HSE06 gives Pd substituting for Li in ilmenite-type LiNbO3 (space group R-3) (1 in 8) (remark: doubtful: it includes the strain energy of another functional's geometry) a substitution energy of 4.59 eV. SCAN+rVV10 gives Mg on the Ti site in TiPdSi (space group Pnma) (substituted fraction x = 1/8) a substitution energy of 1.42 eV.